Formula & System & Functional & Remark & Lattice thermal conductivity at 300 K for a defect concentration of 1 × 10²¹ cm⁻³ [W/m-K] \\
\hline
4H-SiC & Cu$_{\mathrm{Si}}$, 4H, Si(h) site, neutral charge state, 3 unpaired electrons, directionally averaged & PBEsol (partly with r2SCAN force constants) + T-matrix and Boltzmann transport & the same calculation in r2SCAN missed its lab check; leaves out scattering by the defect's spin or reorientation; rough, as it's largely extrapolated to long waves; from a small supercell, whose images affect the defect strongly & 79.5 \\